Crystal	Space group	Case	Method	Remark	E_surf [J/m^2]	experimental value
Y2ScInN4(010) surface	#8	thickness t = 8.4 Å	PBE	-	2.00	-
TiO2(001) surface	#62	thickness t = 13.6 Å	PBE	-	0.73	TiO2 (rutile, P42/mnm): mean surface energy = 2.2 J/m² (calorimetry)
CrB-type CaSi	Cmcm	(001) surface, 7.8 Å film	PW91	doubtful: it includes the strain energy of another functional's geometry	0.81	-
Ta2NbCo9(0001) surface	#164	thickness t = 18.9 Å	PBE	-	2.72	-